DFT results

amorphous InGaZnO4, O atom (bonded to 4 In; 2.43 Å from the defect) at an O vacancy (charge +2; the missing O was bonded to 3 In and 1 Zn; nearest metals In at 2.1 Å, Zn at 2.2 Å, In at 2.4 Å, In at 2.9 Å and Ga at 3.0 Å); LAK on r2SCAN geometries (remark: such values missed their lab check; a learned potential made the glass); quadrupole coupling C_Q of ¹⁷O -2.23 MHz